Q: What does r2SCAN+rVV10 give for La6CP2S3 [C2/m]?
A: The unscreened plasma frequency is 3.52 eV, the vF,rms is 6.30 ×10⁵ m/s, the ρ0λ product is 25.9 ×10⁻¹⁶ Ω m², the min. plasma freq. is 3.38 eV, the largest intraband plasma frequency is 3.63 eV and the ρ0λ along the best axis is 23.6 ×10⁻¹⁶ Ω m².

Task: estimate the r²SCAN result for AlY2Si [P21/m].
Answer: unscreened plasma frequency 2.31 eV, vF,rms 3.75 ×10⁵ m/s, ρ0λ product 36.5 ×10⁻¹⁶ Ω m², min. plasma freq. 0.90 eV, largest intraband plasma frequency 3.76 eV and ρ0λ along the best axis 14.2 ×10⁻¹⁶ Ω m²

Q: What does r²SCAN give for Fe2ZrYGe2C [Cm]?
A: The unscreened plasma frequency is 2.24 eV, the vF,rms is 3.01 ×10⁵ m/s, the ρ0λ product is 31.3 ×10⁻¹⁶ Ω m², the min. plasma freq. is 2.02 eV, the largest intraband plasma frequency is 2.38 eV and the ρ0λ along the best axis is 29.5 ×10⁻¹⁶ Ω m².

Task: estimate the r²SCAN result for Hg2BaNa6 [P4/mmm].
Answer: unscreened plasma frequency 3.77 eV, vF,rms 5.52 ×10⁵ m/s, ρ0λ product 21.6 ×10⁻¹⁶ Ω m², min. plasma freq. 3.48 eV, largest intraband plasma frequency 4.30 eV and ρ0λ along the best axis 18.6 ×10⁻¹⁶ Ω m²

Q: What does r²SCAN give for WV2 [Fd-3m]?
A: The unscreened plasma frequency is 4.53 eV, the vF,rms is 4.78 ×10⁵ m/s and the ρ0λ product is 12.2 ×10⁻¹⁶ Ω m².

Task: estimate the r²SCAN result for V2Ni6Ru [C2/m].
Answer: unscreened plasma frequency 3.00 eV, vF,rms 2.03 ×10⁵ m/s, ρ0λ product 12.6 ×10⁻¹⁶ Ω m², min. plasma freq. 2.82 eV, largest intraband plasma frequency 3.20 eV and ρ0λ along the best axis 11.9 ×10⁻¹⁶ Ω m²

Task: estimate the r²SCAN result for Ga2Ir3Ca [P6/mmm].
Answer: unscreened plasma frequency 5.56 eV, vF,rms 6.00 ×10⁵ m/s, ρ0λ product 10.9 ×10⁻¹⁶ Ω m², min. plasma freq. 3.77 eV, largest intraband plasma frequency 8.02 eV and ρ0λ along the best axis 6.44 ×10⁻¹⁶ Ω m²

Task: estimate the r²SCAN result for Nb3Ti13 [Amm2].
Answer: unscreened plasma frequency 3.23 eV, vF,rms 2.42 ×10⁵ m/s, ρ0λ product 12.2 ×10⁻¹⁶ Ω m², min. plasma freq. 3.15 eV, largest intraband plasma frequency 3.32 eV and ρ0λ along the best axis 11.7 ×10⁻¹⁶ Ω m²

Q: What does r²SCAN give for RhCoMgSi [F-43m]?
A: The unscreened plasma frequency is 4.36 eV, the vF,rms is 5.84 ×10⁵ m/s and the ρ0λ product is 16.4 ×10⁻¹⁶ Ω m².

Q: What does r²SCAN give for HgYbF4 [P4/mmm]?
A: The unscreened plasma frequency is 1.88 eV, the vF,rms is 1.22 ×10⁵ m/s, the ρ0λ product is 31.2 ×10⁻¹⁶ Ω m², the min. plasma freq. is 1.17 eV, the largest intraband plasma frequency is 2.15 eV and the ρ0λ along the best axis is 24.2 ×10⁻¹⁶ Ω m².

Task: estimate the r2SCAN+U result for SnPtCoO6 [P42nm].
Answer: unscreened plasma frequency 0.93 eV, vF,rms 1.24 ×10⁵ m/s, ρ0λ product 73.1 ×10⁻¹⁶ Ω m², min. plasma freq. 0.48 eV, largest intraband plasma frequency 1.09 eV and ρ0λ along the best axis 54.7 ×10⁻¹⁶ Ω m²

Task: estimate the r²SCAN result for La2Ni5C3 [P4/mbm].
Answer: unscreened plasma frequency 1.13 eV, vF,rms 1.79 ×10⁵ m/s, ρ0λ product 77.8 ×10⁻¹⁶ Ω m², min. plasma freq. 1.09 eV, largest intraband plasma frequency 1.15 eV and ρ0λ along the best axis 75.5 ×10⁻¹⁶ Ω m²

Task: estimate the r2SCAN+rVV10 result for TlRbSb [C2/m].
Answer: unscreened plasma frequency 1.41 eV, vF,rms 4.36 ×10⁵ m/s, ρ0λ product 115 ×10⁻¹⁶ Ω m², min. plasma freq. 1.00 eV, largest intraband plasma frequency 1.68 eV and ρ0λ along the best axis 83.2 ×10⁻¹⁶ Ω m²

Q: What does r²SCAN give for AuAgCa2 [P21/m]?
A: The unscreened plasma frequency is 4.42 eV, the vF,rms is 5.50 ×10⁵ m/s, the ρ0λ product is 15.6 ×10⁻¹⁶ Ω m², the min. plasma freq. is 3.81 eV, the largest intraband plasma frequency is 5.32 eV and the ρ0λ along the best axis is 11.4 ×10⁻¹⁶ Ω m².

Task: estimate the r²SCAN result for BaGe3 [P63/mmc].
Answer: unscreened plasma frequency 5.70 eV, vF,rms 10.8 ×10⁵ m/s, ρ0λ product 18.4 ×10⁻¹⁶ Ω m², min. plasma freq. 2.48 eV, largest intraband plasma frequency 9.23 eV and ρ0λ along the best axis 8.21 ×10⁻¹⁶ Ω m²

Q: What does r2SCAN+rVV10 give for BeCsP [P4/nmm]?
A: The unscreened plasma frequency is 1.17 eV, the vF,rms is 2.18 ×10⁵ m/s, the ρ0λ product is 89.0 ×10⁻¹⁶ Ω m², the min. plasma freq. is 0.69 eV, the largest intraband plasma frequency is 1.35 eV and the ρ0λ along the best axis is 73.1 ×10⁻¹⁶ Ω m².